Q: What does SevenNet-0 (machine-learned potential) give for Ti2NbCu [Fm-3m]?
A: The E_f is 0.03 eV per atom.

Q: What does rMS-RPBEl give for TaSbO5 [P4/nmm] (remark: doubtful: it includes the strain energy of another functional's geometry)?
A: The E_f is -1.74 eV per atom.

Q: What does r²SCAN give for MgY2In [Fm-3m]?
A: The E_f is -0.44 eV per atom.

Q: What does SCAN give for Sr2Pt2Sn [Immm] (remark: doubtful: it includes the strain energy of another functional's geometry)?
A: The E_f is -1.00 eV per atom.